First-principles data

DFT-r2SCAN gives C_Al-Hf_Al in sapphire (Al2O3) (charge +2, C3 symmetry, atom: the defect's C, with 3 O as neighbours) an on-site IFC along the stiffest principal axis (rest of the lattice fixed) of 67.4 eV/Å², an on-site force constant along the intermediate principal axis (all other atoms fixed) of 67.1 eV/Å² and an on-site force constant along the softest direction (all other atoms fixed) of 23.9 eV/Å².

DFT-r2SCAN predicts that C on Si's site next to interstitial H in beta-Si3N4 in P63/m (charge -3, C1 symmetry, atom: the defect's H, with 1 C as neighbours) (remark: further local modes may be missing) has an on-site IFC along the stiffest principal axis (rest of the lattice fixed) of 36.3 eV/Å², an on-site force constant along the intermediate principal axis (all other atoms fixed) of 7.03 eV/Å², an on-site force constant along the softest direction (all other atoms fixed) of 5.26 eV/Å² and a harmonic ZPE(H) − ZPE(D) of 101 meV.

DFT-r2SCAN predicts that the C_i defect in quartz (SiO2) in P3221, trigonal (charge 0, C1 symmetry, atom: the defect's C, with 1 O and 2 Si as neighbours) has an on-site IFC along the stiffest principal axis (rest of the lattice fixed) of 70.5 eV/Å², an on-site force constant along the intermediate principal axis (all other atoms fixed) of 38.5 eV/Å² and an on-site force constant along the softest direction (all other atoms fixed) of 11.5 eV/Å².

DFT-r2SCAN gives F_i-O_i in Si-I (charge -1, Cs symmetry, atom: the defect's O, with 2 Si as neighbours) an on-site IFC along the stiffest principal axis (rest of the lattice fixed) of 45.2 eV/Å², an on-site force constant along the intermediate principal axis (all other atoms fixed) of 13.6 eV/Å² and an on-site force constant along the softest direction (all other atoms fixed) of 1.84 eV/Å².

DFT-r2SCAN gives Si_Hf-V_O in m-HfO2 (charge -1, at a 3-fold site of O, C1 symmetry, atom: the defect's Si, with 2 O and 1 Hf as neighbours) an on-site IFC along the stiffest principal axis (rest of the lattice fixed) of 23.5 eV/Å², an on-site force constant along the intermediate principal axis (all other atoms fixed) of 18.2 eV/Å² and an on-site force constant along the softest direction (all other atoms fixed) of 7.14 eV/Å².